An In atom (bonded to 6 O; 2.68 Å from the defect) at interstitial H (charge +1; as a hydroxyl; nearest metals In at 2.4 Å, In at 2.6 Å, In at 2.7 Å, In at 2.9 Å and In at 3.0 Å) in amorphous In$_2$O$_3$ (a-In$_2$O$_3$) was studied in HSE06 on r²SCAN geometries (remark: such values missed their lab check, which had only other elements; a learned potential made the glass), where its quadrupole coupling C_Q of ¹¹⁵In equals 193 MHz. Within HSE06-D3(BJ)//r²SCAN+rVV10, the reaction SiH4(g) + H* → SiH3* + H2(g) (exchange with a surface group; the molecule's Si atom gives one of its own H atoms to the leaving group, and takes the surface's) at a surface Si atom on hydrogen-terminated 4H-SiC(11$\bar{2}$0) surface (computational cell spanning 1.07 nm^2) (remark: not checked against measurements; the saddle covers only part of the step) is found to have an activation barrier (from the adsorbed state) of 2.40 eV, a transition-state energy (relative to the separated reactants) of 2.14 eV, a reverse barrier (from the adsorbed products) of 2.11 eV and an overall barrier (largest rise from any state to a later one, desorption included) of 2.40 eV. Within HSE06 on r²SCAN geometries, an O atom (bonded to 3 Ga at 1.83 to 1.93 Å) in amorphous In-Ga oxide (In:Ga = 1:5) (defect-free, quenched sample 6) (remark: such values missed their lab check; a learned potential made the glass) is found to have a quadrupole coupling C_Q of ¹⁷O of 5.40 MHz. O interstitial in amorphous InGaZnO$_4$ (averaged across sites) was studied in HSE06 hybrid DFT (remark: a learned potential made the glass; not checked against measurements; it may sooner change its charge at some sites; a lower hop is often missed), where its lowest single-hop barrier (charge -2, the spare oxide ion moves on) equals 0.94 eV. La on Zr's site next to Ta on Hf's site in HfZrO4 (space group Pc) (polar orthorhombic phase, Hf and Zr in alternate (001) planes, charge -1, spin 1/2, about C1 symmetry, nucleus: La with 8 O at 2.25 to 2.93 Å, part of the defect, 3.74 Å from the atom with the most spin) was studied in HSE06 hybrid DFT (remark: hardly checked against measurements for such a metal; the isotropic part lacks core polarization), where its isotropic ¹³⁹La hyperfine coupling a equals -0.32 MHz and its axial ¹³⁹La hyperfine coupling b (A∥ = a + 2b) equals 0.43 MHz. Within r²SCAN on HSE06 geometries, a palladium substitutional on silicon (PdSi) in beta-silicon nitride (charge +1, spin 1/2, about Cs symmetry, nucleus: N with 3 Si at 1.73 to 1.74 Å, 4.51 Å from the atom with the most spin, mean of 2 alike) is found to have a quadrupole coupling eQVzz/h of ¹⁴N of -1.97 MHz and a net spin on the atom (in its Voronoi cell) of 0.037 electrons. Within r²SCAN + transition-state theory with a kT/h prefactor, an O vacancy near the SiO$_2$/Si$_{0.5}$Ge$_{0.5}$(001) interface, Si$_{0.5}$Ge$_{0.5}$ coherently strained to Si (0.1 Å into the amorphous SiO2 from interface 1, total charge +1, reaction: among the atoms of Si-H-Si, a step that breaks Si-H and forms Si-Si and O-H) (remark: one path at one site in one model; a more direct path may be much lower; more than one step, with one saddle converged; not checked against measurements) is found to have a log10 of the zero-point-corrected forward rate per second (at 125 °C) of -9.6, a log10 of the zero-point-corrected forward rate per second (at 400 °C) of -0.2, a log10 of the zero-point-corrected reverse rate per second (at 125 °C) of 2.3 and a log10 of the zero-point-corrected reverse rate per second (at 400 °C) of 6.9. Within r²SCAN on r²SCAN+rVV10 geometries, intact adsorbed MgCp2 on bare TiN (100) substrate (0.86 nm⁻² coverage) (remark: partly dissociated, with a bond stretched by over 18%) is found to have a work function with the adsorbate of 3.00 eV. A Ga atom (bonded to 4 O; to 5 O without the defect; 3.41 Å from the defect) at interstitial H (charge -1; as H on metal; nearest metals Ga at 1.6 Å, Ga at 1.9 Å, Ga at 2.9 Å, Ga at 3.0 Å and Ga at 3.4 Å) in amorphous Ga$_2$O$_3$ (a-Ga$_2$O$_3$) was studied in HSE06 on r²SCAN geometries (remark: such values missed their lab check; a learned potential made the glass; usually not the lowest form at this charge; includes a lasting rearrangement of the glass), where its quadrupole coupling C_Q of ⁷¹Ga equals 17.5 MHz. Within r2SCAN meta-GGA, the SnS-type monolayer SiGeS$_2$ with Si and S in the upper half and Ge and S in the lower half (undisplaced configuration, polar-phase lattice constants) (remark: not checked against measurements; the gap closes away from the polar form, so it's sensitive to the k-mesh) is found to have an energy relative to the polar form of 1359.56 meV per 4-atom cell. The reaction Si-O + H2S → Si-SH + H-O of one molecule with one Si-O bond in non-crystalline HfSiO$_4$ (one scissile bond (1.63 Å, chosen for a low TS), attacked Si center bound to 4 O, leaving-group O to 1 Si and 1 Hf at 121° to the scissile bond) was studied in r²SCAN+rVV10 (remark: not checked against measurements; a learned potential made the glass; other bonds change too; the search is unsure in glasses with a metal), where its energy of the molecule beside the bond before it reacts (relative to the free gas and the empty glass) equals -0.62 eV. the second intermediate in the aqueous cleavage of the Si-B bond of SiF3-BH3⁻ (a cluster model of boron-doped silicon) by HF (3 further explicit waters, etchant at 1 mol/L, associative path; at this point: adduct) was studied in ωB97M-V/SMD//B3LYP-D4, where its Si-B Wiberg bond order (bond to the leaving group) equals 0.36, its intrinsic atomic orbital charge on the central Si equals 1.98 e and its intrinsic atomic orbital charge on the leaving B equals -0.31 e.